First-principles data

At the r²SCAN level, tetragonal intermetallic Pd₂PtSn in P4/mmm (-3% biaxial strain parallel to (001)) shows a mean Fermi velocity of 2.640 10⁵ m/s, an energy relative to the unstrained cell of 25.63 meV/atom and a mean in-plane stress, positive in tension of -8.892 GPa.